Compound & Space group & Case & Functional & Remark & Result \\
\hline
Ba$_2$Au$_{15}$As$_2$ & No. 166 & - & r2SCAN & - & density 14.19 g/cm³; energy above competing phases 89 meV/atom; cohesive energy 3.47 eV/atom; states at Fermi level 0.32 per eV per atom \\
Ni$_2$SeS & No. 187 & - & PBE & - & magnetic moment 0.00 μB/atom \\
lithium nickel dioxide & No. 12 & species: O2, start: crystal & r2SCAN & the crystal is unstable & energy to give off O2 3.11 eV per molecule \\
IrW$_2$Te$_4$I$_3$ & No. 149 & - & r2SCAN+D4 & - & magnetic moment 0.00 μB/atom \\
K$_2$AgTaSe$_4$ & No. 70 & - & r2SCAN & - & computed least direct gap 2.32 eV \\
Sr2AlSbO6 & Fm-3m & - & HSE06 & - & bulk modulus in HSE06 177 GPa; shear modulus in HSE06 116 GPa; Young's modulus in HSE06 285 GPa \\
cubic manganese hexafluorozirconate & - & temperature: 300 & PET-OMat, anharmonic (SCPH), static frequency at 300 K (on a structure that the potential relaxed and DFT didn't) & - & static frequency of the lowest optical mode at Γ at 300 K by SCPH in a learned potential 34 cm⁻¹ \\
AgCuSiS3 & P21 & - & r2SCANh & - & computed band gap 2.47 eV \\